DFT results

formula & system & theory & remark & segregation energy from its most stable site in bulk W (negative if bound) (most stable site) [eV] \\
\hline
B-doped Σ13 (510)[001] symmetric tilt grain boundary of bcc W & 1.3 at/nm² of solute & DFT-r2SCAN & this method missed its lab check & -4.81 \\